Simulation summary

Q: What does DFT-r2SCAN give for an In atom (bonded to 5 O; to 6 O without the defect; 2.51 Å from the defect) at an O vacancy holding one H (charge +1; as H on metal; the missing O was bonded to 1 In and 3 Ga; nearest metals Ga at 2.0 Å, Ga at 2.3 Å, Ga at 2.4 Å, In at 2.5 Å and Ga at 3.7 Å) in amorphous InGaZnO4 (remark: not checked against measurements; a learned potential made the glass; without the cell's charged background, about 0.2 eV higher per unit of positive charge; with the core hole its sign may differ)?
A: The In 1s BE shift (initial state only) vs. mean In BE of the defect-free film is 0.15 eV and the initial-state chemical shift of the In 1s XPS binding energy from the same atom's defect-free value is 0.21 eV.

Task: estimate the transition-state theory on optB88-vdW//r2SCAN+rVV10 result for the reaction [C7H17NO2Si]H* + Hf(NMe2)4 → [C7H17NO2Si]Hf(NMe2)3* + HNMe2 (Hf(NMe2)4 = tetrakis(dimethylamido)hafnium) at a full inhibitor layer of (3-aminopropyl)triethoxysilane (bound by APTES + H* → SiC7H18NO2* + C2H6O; 1.4 per nm²), less one molecule per cell, on amorphous SiO2 with 4.1 OH per nm² (1.45 nm² cell, gas at 10 Pa) (remark: not checked against measurements; one patch of a glass that a learned potential made; other bonds change too; the slab has a lower form; with estimated vibrations).
Answer: log10 of the net rate per site in s⁻¹ at 150 °C, ignoring competing reactions -0.5, log10 of the net rate per site in s⁻¹ at 250 °C, ignoring competing reactions -1.4 and log10 of the net rate per site in s⁻¹ at 350 °C, ignoring competing reactions -2.0

Q: What does DFT-r2SCAN give for a Ga atom (neighbours O at 1.81, 1.83 and 1.88 Å; H at 1.66 Å; nearest metal Ga at 3.04 Å; 1.66 Å from the defect) at an O vacancy holding one H (charge +1; as H on metal; the missing O was bonded to 2 In and 1 Ga; nearest metals Ga at 1.9 Å, In at 2.2 Å, In at 2.4 Å, Ga at 3.0 Å and Ga at 3.4 Å) in amorphous In-Ga-O with In:Ga = 1:2 (remark: such values missed their lab check; a learned potential made the glass)?
A: The gallium-71 quadrupolar coupling C_Q is 20.3 MHz and the quadrupolar asymmetry parameter η_Q is 0.49.

Task: estimate the one-shot HSE06 on r2SCAN+rVV10 orbitals and geometries result for a wurtzite ZnO (0001) slab model (space group P63mc, 3 cation layers, no substrate) (2×2 supercell, 2 F⁻ adsorbed on the positive surface and as many H⁺ on the negative surface per 36 Å² cell) (remark: not checked against measurements; sensitive to the arrangement of H; the k-mesh can miss a band edge).
Answer: surface ionization energy at the positive end of the polarization 7.85 eV, ionization potential of the negatively polarized surface 6.08 eV, electron affinity of the positive polar surface 4.72 eV, χ (P⁻ surface) 2.96 eV and calculated band gap (counting any surface states) 3.12 eV

Task: estimate the a collision-limit estimate on PBE0-D3(BJ) with Lindemann falloff result for the gas-phase reaction SiFI3 → SiFI2 + I (remark: not checked against measurements).
Answer: log10(k_max / s⁻¹) at 300 °C in 100 Pa N2, with k_max an upper bound on the rate constant -10.2

Task: estimate the HSE06 on r2SCAN geometries result for an O atom (neighbours Ga at 1.89 Å (which has 3 O), Ga at 1.95 Å (4 O), Ga at 1.97 Å (6 O), Zn at 2.04 Å (4 O); 2.46 Å from the defect) at an O vacancy (charge +1; the missing O was bonded to 3 Ga and 1 Zn; nearest metals Ga at 1.7 Å, Ga at 2.1 Å, Ga at 2.1 Å, Zn at 2.7 Å and Ga at 3.5 Å) in amorphous Ga-Zn oxide (Ga:Zn = 5:1) (remark: a learned potential made the glass; this form is never the stable one in HSE06).
Answer: s-orbital spin population in the atom's PAW sphere 0.006 electrons and p contribution to the atom's net spin in its projector augmented-wave (PAW) sphere 0.049 electrons

Task: estimate the DFT-r2SCAN result for Si on N's site in β-Si3N4 in P63/m (on the N site with 3 Si neighbours at a mean 1.73 Å, net spin 0 μB at charge +1 and 1 μB at charge 0) (remark: one charge is never the lowest (negative U); this method missed its lab check).
Answer: (+1/0) charge transition level above the VBM 2.95 eV and (+1/0) charge transition level below the CBM 2.03 eV

Task: estimate the LAK on r2SCAN geometries result for the 18 Ga atoms in amorphous In-Ga-O with In:Ga = 3:1 (defect-free, melt-quenched sample 2) (remark: such values missed their lab check; a learned potential made the glass).
Answer: average magnitude of the ⁷¹Ga quadrupole coupling constant C_Q over all Ga atoms 15.5 MHz, ⟨abs(C_Q)⟩ of ⁷¹Ga over the 12 sites with 4 Ga–O bonds each 16.5 MHz and ⟨abs(C_Q)⟩ of ⁷¹Ga over the 6 sites with 5 Ga–O bonds each 13.7 MHz

Q: What does optB88-vdW//r2SCAN+rVV10 give for the reaction [C2H5O]* + HfCl4 → Cl* + [C2H5O]HfCl3 at a full inhibitor layer of ethanol (bound by EtOH + OH* → C2H5O* + H2O; 5.6 per nm²) on OH-covered Cu2O(100) (5.6 bridging OH per nm²), a model for native Cu oxide (cell footprint 1.43 nm²) (remark: not checked against measurements; other bonds change too)?
A: The ΔE_rxn (separated reactants → adsorbed products) is -1.19 eV.

Q: What does r2SCAN+rVV10//rev-vdW-DF2 give for C2 adspecies on the Si termination of C54 TiSi2(111) (remark: the same calculation in rev-vdW-DF2 missed its lab check)?
A: The formation energy ΔE_f with respect to gaseous CH4 and H2 is 4.09 eV.

Task: estimate the DFT-r2SCAN result for wurtzite Al0.75Sc0.25N with Hf on 8.33% of the cation sites and C on 8.33% of the anion sites (stress-free, one quasi-random Al32Sc12Hf4C4N44 cell).
Answer: low-frequency dielectric constant for E ⊥ c, clamped cell 9.92 and ε_zz (static, z ∥ c) at constant strain 15.68

Task: estimate the HSE06 on r2SCAN geometries result for an In atom (bonded to 6 O at 2.09 to 2.51 Å) in In-Ga-Zn oxide (amorphous, 4:2:3 metal atomic ratio) (defect-free, melt-quenched sample 1) (remark: such values missed their lab check, which had only other elements; a learned potential made the glass).
Answer: ¹¹⁵In NMR quadrupolar coupling parameter C_Q -250 MHz

Task: estimate the LAK result for CaPtAs in I41md (r2SCAN structure).
Answer: specific Sharvin conductance, (001) plane 0.166 ×10¹⁵ S/m², specific Sharvin conductance, (100) plane 0.325 ×10¹⁵ S/m², specific Sharvin conductance, (110) plane 0.365 ×10¹⁵ S/m², specific Sharvin conductance, (101) plane 0.325 ×10¹⁵ S/m² and specific Sharvin conductance, (111) plane 0.365 ×10¹⁵ S/m²

Q: What does rev-vdW-DF2 give for Si(CH3)3 adsorbed on W(110)?
A: The total net Bader charge summed over the adsorbate atoms is -0.28 e, the Δφ on adsorption at 1.14 nm² per adsorbate is -0.75 eV and the wavenumber of the stiffest harmonic adsorbate mode is 3034 cm⁻¹.

Task: estimate the r2SCAN+rVV10 result for the etch step (*Si)Ge(OH)3 + H2O(g) → *SiH + Ge(OH)4(g) (H2O breaking the last Ge-Si back bond; once the site has reacted with 2 H2O) on Si0.5Ge0.5(100)-(2×1), with one H on each dimer atom (at the Ge that starts bonded to O at 1.78, O at 1.79, O at 1.80 and Si at 2.39 Å, whose 2.39 Å bond breaks, 1.22 nm² cell) (remark: its k-points omit Γ, so the gap may be too wide; may include the relief of strain in an etched pit; one random arrangement of the alloy).
Answer: calculated electronic gap of the thin product slab (surface states included, no gas-phase products present) 1.81 eV

Task: estimate the rev-vdW-DF2 result for the CHCHCHCCCHO + O → CHCHCHCCCO + OH reaction with all species adsorbed on Ru(10-11) (remark: not checked against measurements).
Answer: reaction energy at infinite separation of the adsorbed species 0.73 eV